Mg3RhCu2In3 (10-10) in P-62m, thickness t = 19.7 Å
functional: GGA-PBEsol
WF: 4.15 eV

Sr2Ir, (110)-oriented film, thickness ~8 Å, Rh replacing the outermost Ir atoms
functional: rev-vdW-DF2
WF: 3.05 eV

YScPd4Sn2 in R-3m, (11-20) surface, 11.6 Å film
functional: r²SCAN
WF: 3.72 eV

Pd3Au2Al in Cmmm, (010) surface, 12.4 Å film
functional: LDA
WF: 5.10 eV

IrCuAl2 in Cmme, (110) surface, 4.3 Å film
functional: GGA-PBEsol
WF: 4.74 eV

Nb2CSe2, P substituting for C in a sheet, 1 in 9
functional: GGA-PBEsol
WF: 5.01 eV

D019 MoIr3 (10-10), thickness t = 9.5 Å
functional: r²SCAN
WF: 4.93 eV

BaYCo4P4 (101) in P4/mmm, thickness t = 7.0 Å
functional: r²SCAN
WF: 4.30 eV

Cu3In (0001) in P63/mmc, thickness t = 6.4 Å
functional: MS-PBEl
WF: 4.43 eV

La5Se4S (110) in I4/mmm, thickness t = 6.0 Å
functional: mBEEF
WF: 2.67 eV

Ir2Co (100) in C2/m, thickness t = 4.7 Å
functional: r²SCAN+rVV10
WF: 5.11 eV

Ir8Pt (101) in I4/mmm, thickness t = 6.9 Å
functional: GGA-PBEsol
WF: 5.32 eV